DFT results

compound	space group	case	method	remark	result
BaAs3	C2/m, No. 12	-	HSE06 hybrid DFT	doubtful: it includes the strain energy of another functional's geometry	heat of formation -0.75 eV/atom
Fe2PtAl3	P4/mmm, No. 123	-	SOGGA	-	density of states within about 0.2 eV of the Fermi energy 0.728 states/eV per atom; spin polarisation near the Fermi level -44.49 %; largest local magnetic moment (spin contribution) 0.298 μ_B
Y2V2O7(110) surface	C2/m, No. 12	5.3 Å thick layer	r2SCAN meta-GGA	-	work function Φ 3.45 eV
Pb4Se3Te	P4/mmm	-	HSE06 hybrid DFT	-	calculated VBM–CBM gap 0.53 eV